DFT results

We ran r2SCAN+rVV10 on ZnAlSn₂As₄ [I-42m] and found that its elastic stiffness C11 is 76.0 GPa, its elastic stiffness C12 is 45.5 GPa, its elastic stiffness C13 is 51.0 GPa, its elastic stiffness C33 is 74.1 GPa, its elastic stiffness C44 is 9.5 GPa and its elastic stiffness C66 is 11.7 GPa.
When BaSr₅Zn₆ [Cmmm] is calculated with DFT (r2SCAN), the elastic stiffness C11 is 51.9 GPa, the elastic stiffness C12 is 12.2 GPa, the elastic stiffness C13 is 16.4 GPa, the elastic stiffness C22 is 52.3 GPa, the elastic stiffness C23 is 16.6 GPa and the elastic stiffness C33 is 48.0 GPa.